Computed values

LiRh₂Si₂ (space group P4/mbm) / r2SCAN with spin–orbit coupling (remark: The undoped crystal's own electrons and holes change the coefficient by 10 μV/K or more up to 10²¹ per cm³ at 300 K, up to 10²¹ at 600 K and up to 10²¹ at 900 K, and the second set's often at heavier doping and lower temperature too. Those values hang on the overlap, and on giving electrons and holes the same relaxation time. HSE06 gives these bands no gap) / intrinsic Seebeck coefficient along the a axis at 300 K: 5 μV K⁻¹ / intrinsic Seebeck coefficient along the a axis at 600 K: 6 μV K⁻¹ / intrinsic Seebeck coefficient along the a axis at 900 K: 5 μV K⁻¹ / intrinsic Seebeck coefficient along the c axis at 300 K: 3 μV K⁻¹ / intrinsic Seebeck coefficient along the c axis at 600 K: 5 μV K⁻¹ / intrinsic Seebeck coefficient along the c axis at 900 K: 7 μV K⁻¹
SrAgSbTe₃ (space group P2₁/m) / r2SCAN and r2SCAN+rVV10 / highest polar LO phonon frequency: 162 cm-1
BaPtTeO6 (space group P312) / r²SCAN / one-dimensional rms displacement of Ba atoms at 298 K: 0.091 Å / one-dimensional rms displacement of Pt atoms at 298 K: 0.066 Å / one-dimensional rms displacement of Te atoms at 298 K: 0.067 Å / one-dimensional rms displacement of O atoms at 298 K: 0.092 Å
AlPSe₄ (space group C2/c) / r2SCAN and r2SCAN+rVV10 / highest polar LO phonon frequency: 481 cm-1
Cu₂GaAlO₄ (space group P-3m1), n-type conduction / HSE06 with spin–orbit coupling / 600 K Seebeck coefficient when doped to 1e+18 carriers per cubic centimeter: -509 μV K⁻¹ / 600 K Seebeck coefficient when doped to 1e+19 carriers per cubic centimeter: -313 μV K⁻¹ / 600 K Seebeck coefficient when doped to 1e+20 carriers per cubic centimeter: -135 μV K⁻¹
NaCaSiO3(OH) (space group P21) / r²SCAN / minimum H–O interatomic distance: 1.03 Å / minimum Si–O interatomic distance: 1.61 Å / minimum Na–O interatomic distance: 2.28 Å / minimum Ca–O interatomic distance: 2.31 Å
lucabindiite (KAs₄O₆Cl) / r2SCAN+rVV10 / relative change in cell parameter a (%) for a relative volume change of 1%: 0.12 / percent expansion of the c axis for 1% volume expansion: 0.75
BaSrZnWO₆ (space group F-43m) / r²SCAN / maximum electronic contribution to the Pockels coefficient: 0.09 pm/V / optical refractive index: 2.113